Computed values

amorphous SiO$_2$ bearing 4.1 OH groups per square nanometer, intact adsorbed 1,3-dimethylimidazol-2-ylidene, surface coverage 0.69 nm⁻² / r2SCAN on r2SCAN+rVV10 geometries (remark: one small patch, and a learned potential made the glass; the surface is metastable, as it has a lower form; at best metastable, as a reacted form is lower) / adsorption-induced vacuum level shift ΔE$_{vac}$ (relative to the surface without adsorbate): -1.25 eV
bare α-Al2O3(0001), intact adsorbed iPrOH, coverage 0.73 per nm² / r2SCAN on r2SCAN+rVV10 geometries / adsorption-induced vacuum level shift ΔE$_{vac}$ (relative to the surface without adsorbate): -0.67 eV